First-principles data

When FeO (P2) is calculated with r2SCAN+U, the density is 5.79 g cm⁻³ and the decomposition energy ΔE_d (compound minus competing phases) is 19 meV atom⁻¹. In the lab, FeO (rock-salt, Fm-3m) shows a density of 5.87 g/cm³ (298 K, wuestite Fe_xO, nominally FeO, X-ray density). We ran r2SCAN+rVV10 on the (104) surface plane of CoTe2 (Pbca, #61) and found that its vacuum work function is 4.86 eV. When Pd3SnO5 (Pmmm, #47) is calculated with r2SCAN+rVV10, the enthalpy of formation is -0.75 eV per atom. When LaYMgO4 (Cmcm, #63) is calculated with r2SCAN meta-GGA, the density is 5.82 g cm⁻³ and the cohesive energy E_c is 6.44 eV per atom. We ran r2SCAN meta-GGA on Hf2NbFe (P-3m1, #164) (remark: the magnetic order is undecided) and found that its net spin moment is 0.43 μ_B/atom. We ran r2SCAN+rVV10 on Y2RuO7 (P-1, #2) and found that its enthalpy of formation is -2.36 eV per atom. We ran r2SCAN+rVV10 on YInW2N6 (Pbca, #61) and found that its density is 7.67 g cm⁻³, its decomposition energy ΔE_d (compound minus competing phases) is 52 meV atom⁻¹ and its cohesive energy E_c is 6.02 eV per atom. We ran r2SCAN+rVV10 on Bi2RuO5 (P-1) and found that its highest magnetic moment on any atom is 0.54 Bohr magnetons, its spontaneous magnetization is 0.00 T and its min(E_non-FM) − E_FM is -6 meV per magnetic atom.